DFT results

| crystal | space group | system | theory | remark | result |
|---|---|---|---|---|---|
| 4H-SiC | P63mc | Ti on Si's site next to a vacancy of C, on the hexagonal site of C and the quasi-cubic site of Si, net spin 0 μB at charge 0 and 1 μB at charge -1 | HSE06 + one-dimensional multiphonon theory | the spin is unsure; a lower electronic state was found; from an extrapolated curve; such values missed their lab check badly, and real capture can be far faster | direct multiphonon electron capture cross-section at 300 K, charge state 0 2.2e-19 cm²; direct multiphonon electron capture cross-section at 150 K, charge state 0 1.5e-19 cm²; direct multiphonon electron capture cross-section at 450 K, charge state 0 4.1e-19 cm²; direct multiphonon rate coefficient for electron capture at T = 300 K into the defect with initial charge q = 0 4.3e-12 cm³/s; thermal activation energy of σ_n near 300 K, electron capture at q = 0 0.03 eV |
| bare W(110) surface | - | trimethylaluminium adsorbed on a full inhibitor layer of bis(dimethylamino)dimethylsilane (bound by SiMe2(NMe2)2 → SiC4H12N* + C2H6N*; 1.3 per nm²), less one molecule per cell,, 1.48 nm² periodic slab model | rev-vdW-DF2//r2SCAN+rVV10 | not checked against measurements | molecular E_ads, negative for exothermic adsorption -1.89 eV |